Computed values

formula; symmetry; method; volume [Å³/atom]
InGa3Te4; I422; r2SCAN+rVV10; 29
Nb6I13F; Aea2, orthorhombic; r2SCANh; 37